{"formula": "HfGe5N8", "sg": "R-3m, No. 166", "case": "neutral vacant nitrogen site (next to 3 Ge and 1 Hf), 28-atom supercell", "xc": "MVS", "calculated widest gap near the Fermi level [eV]": 1.210, "calculated gap between filled and empty levels [eV]": 0.000}
{"formula": "3R-copper(I) aluminate", "xc": "B1WC", "calculated widest gap near the Fermi level [eV]": 3.407, "calculated gap between filled and empty levels [eV]": 3.407}
{"formula": "tetragonal AIS", "case": "indium-site zirconium, substituted fraction x = 1/8", "xc": "HSE06 hybrid DFT", "remark": "doubtful: the moment doesn't fit the electron count, so bands are partly filled on this k-mesh", "calculated widest gap near the Fermi level [eV]": 1.653, "calculated gap between filled and empty levels [eV]": 0.000, "net spin moment of the cell [μB]": 0.750, "largest spin moment on one atom [μB]": 0.369, "experiment": "undoped AgInS2 (chalcopyrite, I-42d): band gap = 1.87 eV (direct)"}
{"formula": "Sn2TlBr5", "sg": "Fmmm, No. 69", "case": "thallium-site lead, substituted fraction x = 1/4", "xc": "HSE06 hybrid DFT", "calculated widest gap near the Fermi level [eV]": 2.980, "calculated gap between filled and empty levels [eV]": 0.000}